Computed values

interstitial-type B defect near the boundary of a SiO$_{2}$ layer on Si$_{3}$N$_{4}$, 1.1 Å into the amorphous Si3N4 from interface 2, bonded to 1 N + 2 O at charge +3, bonded to 1 N + 1 O + 1 Si at charge -1
functional: HISS
remark: one site in one model; includes a wider rearrangement of the stack; its rebonding leaves an atom further out short of a bond; the same calculation in HSE06 missed its lab check
transition level above valence band of amorphous Si3N4 (+3/+1): 1.59 eV

an N vacancy near the interface of amorphous Al2O3 on amorphous Si3N4, 5.2 Å into the amorphous Si3N4 from interface 2, at a site bonded to 3 Si
functional: TASK
remark: one site in one model; one charge is only metastable; the same calculation in HSE06 missed its lab check
transition level above valence band of amorphous Si3N4 (+2/+1): -0.17 eV